DFT results

Formula & Symmetry & Case & Theory & Result \\
\hline
AlCu (10-11) & No. 166 & 4.8-Å-thick slab & PBE & mean nearest-neighbour distance 2.467 Å; distance between the top and bottom atomic planes of the slab 3.465 Å; minimum nearest-neighbour distance 2.462 Å \\
Bi$_{2}$I$_{2}$MnP$_{2}$ & No. 166 & 2D form, 2-layer & rev-vdW-DF2 & mean nearest-neighbour distance 2.887 Å; thickness d from the bottommost to the topmost atom 24.03 Å; avg. interlayer spacing 13.69 Å \\